* La2Cu2Au3 (C2/m): LDA volume 19.5 A^3/atom
* perovskite KZnF3 (Pm-3m), +2.4% biaxial strain in the (110) plane, other dimensions held: PBEsol E_strained − E_unstrained 6.987 meV per atom, avg. in-plane stress (+ = tension) 3.909 GPa
* La4SeS4 (C2/m): PET-MAD-S 1.6 (machine-learned potential) shear modulus (VRH average) 25.27 GPa, isotropic Young's modulus in the Voigt–Reuss–Hill (VRH) scheme 65.70 GPa, Voigt-Reuss-Hill Poisson ratio ν_VRH 0.300, isotropic aggregate V_P 4.331 km/s, isotropic aggregate V_S 2.315 km/s, θ_D from elastic constants 248.2 K
* Sc3Li4Si4 (Immm): GAM computed electronic band gap 0.00 eV
* W2Co3Ag3 (Amm2), +1.5% shear, axes [100] and [001]: PBEsol near-Fermi-level density of states (DOS, window half-width ≈ 0.2 eV) 1.021 states/eV per atom, E_strained − E_unstrained 0.529 meV per atom, τ 0.796 GPa
* LaAlSe2 (Cm), under 3 GPa pressure: HSE06 (remark: doubtful) computed smallest valence-to-conduction band gap at the same k-point 1.021 eV
* Zr3CrAl2C2 (P3m1): vdW-DF magnetic moment per atom 0.19 μ_B/atom
* YAlCl6 (C2), (001) in-plane biaxial strain of -2%: rev-vdW-DF2 harmonic mean of the directional hole effective masses 1.731 m_e, E_strained − E_unstrained 4.825 meV per atom, avg. in-plane stress (+ = tension) -1.295 GPa
* NaBrF2 (R-3m), under 10 GPa pressure: PBEsol computed smallest valence-to-conduction band gap at the same k-point 0.769 eV
* Ga6AlN3As4 (R3m): PBEsol formation enthalpy -0.05 eV atom⁻¹
* SrZnGa2 (Cmcm): MACE-MPA-0 (machine-learned potential) (remark: without LO-TO splitting) maximum zone-center phonon frequency (no LO-TO splitting) 177 cm^-1
* Co8Pt (I4/mmm), [110] axis strained uniaxially by -0.5%: r2SCAN near-Fermi-level density of states (DOS, window half-width ≈ 0.2 eV) 0.786 states/eV per atom, spin polarisation in the vicinity of the Fermi level -67.66 %, max. atomic spin moment m_s 1.890 μB
* PO2 (Im-3): LDA computed smallest valence-to-conduction band gap at the same k-point 3.518 eV
* brownmillerite-type Sr2In2O5, [010] axis strained uniaxially by -0.5%: PBEsol electron effective mass m* 0.30 m_e
* SnS2O8 (C2/m), under 2 GPa pressure: r2SCAN+rVV10 (remark: doubtful) harmonic mean of the directional hole effective masses 4.321 m_e
* TaNi2B4 (Immm): SevenNet-0 (machine-learned potential) formation enthalpy -0.48 eV atom⁻¹